formula; system; method; remark; result
initially bare Rh(111), after adsorbing 8.0 H per nm²; removal of one surface atom as Rh(g), 0.75 nm² cell; r²SCAN+rVV10; "not checked against measurements; an upper bound; its electronic state is in doubt; r2SCAN+rVV10's magnetism here may be an artefact"; E_rem, lowest value among the sites found, any ligands sourced from the surface 7.06 eV
an extra Al atom in amorphous SiOCN with 11% H; Fermi level at mid-gap; PBEsol on r²SCAN geometries; "not checked against measurements; the glass is a bond-switching model"; preferred charge state 1 e